We ran DFT (LDA) on BaPtGaSnGe (Aem2, no. 39) and found that its density of states within about 0.4 eV of the Fermi level is 0.365 states/eV per atom.
We ran r2SCAN+SOC on an In-on-Al substitution (In(Al)) in β-Mn-type Mo3Al2C (1 in every 8 substituted) and found that its density of states within about 0.4 eV of the Fermi level is 0.614 states/eV per atom.